Calculated properties

At the ωB97M-V//ωB97X-D3(BJ) level, gaseous MoMeF5 (name: pentafluoro(methyl)molybdenum) (remark: not checked against measurements) shows a vertical IP of 11.95 eV, an adiabatic ionization energy (AIE) including structural rearrangement of the cation of 8.35 eV, a VEA of 3.06 eV, an AEA of 3.68 eV and a VDE (anion) of 4.27 eV.

According to r2SCAN with half a core hole, an O atom (neighbours Ga at 1.95 Å (which has 4 O), In at 2.15 Å (5 O), In at 2.20 Å (5 O), In at 2.31 Å (5 O)) in amorphous InGaZnO4 (a-InGaZnO4) (quenched structure 1, no defects, broadening of 1 eV, energy axis shifted so the ZnO peak matches experiment) (remark: such values missed their lab check; a learned potential made the glass) has a rising-edge energy at 0.25 Mb in the O K-edge absorption spectrum of 532.03 eV, a center of gravity of the O K-edge absorption from 528 to 548 eV of 538.70 eV, a photon energy of the 1st of 5 absorption maxima at the oxygen K edge of 533.6 eV, a hν at the 2nd of 5 O K-edge absorption maxima of 534.8 eV, an O K-edge XANES peak position (peak 3 of 5) of 536.2 eV and an O K-edge XANES peak energy (peak 4 of 5) of 541.4 eV.

According to r2SCAN with semicore states, an O atom (bonded to 1 Ga and 2 Zn at 1.82 to 1.92 Å) in a-GaZnO (Ga:Zn = 1:2) (defect-free, melt-quenched sample 1) (remark: such values missed their lab check; a learned potential made the glass) has a C_Q(¹⁷O) of 4.99 MHz.

According to r2SCAN+SOC, LiAg2Ge in Fm-3m, No. 225 (r2SCAN-relaxed structure) has a ρ₀ × λ, isotropic constant electron mean free path of 11.8 ×10⁻¹⁶ Ω m².

According to DD-r2SCAN, Mg on Zr's site in monoclinic ZrO2 in P21/c (in its lowest form at each charge) (remark: not checked against measurements) has a relaxation volume ΔV_rel of the 0 charge state of 0.6 Å3, a dE_f/dε for biaxial strain in the (001) plane, tension positive, q = 0 of 43 meV/% and a formation energy change per unit tensile strain under [100] uniaxial stress, defect charge 0 of -44 meV/%.

At the PBEsol + Boltzmann transport with a constant mean free path level, Ag3BO3 in R32, No. 155 (r2SCAN-relaxed structure) (remark: the same calculation in r2SCAN missed its lab check; the lattice has imaginary phonons at 295 K in one or more functionals) shows an apparent carrier conc. n_Hall at 295 K (from magnitude of avg. R_H) of 0.958 ×10²² cm⁻³ and a μ_H/λ at 295 K (mean free path λ in nm) of 0.796 cm²/(V s).

At the LAK on r2SCAN geometries level, an O atom (bonded to 1 In and 2 Ga; 2.71 Å from the defect) at an O vacancy holding one H (charge +1; as H on metal; the missing O was bonded to 1 In and 2 Ga; nearest metals Ga at 1.7 Å, In at 2.2 Å, Ga at 2.8 Å, In at 3.4 Å and Ga at 3.6 Å) in a-InGaO (In:Ga = 1:1) (remark: such values missed their lab check; a learned potential made the glass; includes a lasting rearrangement of the glass) shows a C_Q(¹⁷O) of 4.18 MHz.

At the PBEsol level, the solute In on the (110) surface of Mo in Im-3m (unreconstructed, with the step along [1-11], on the vicinal (5 4 -1) surface with terraces 11.5 Å wide, one In per 8.1 Å of step, with In in place of a top-layer Mo atom at the step's foot) (remark: converged only to about 0.04 eV) shows a ΔΦ relative to the clean surface of 0.03 eV.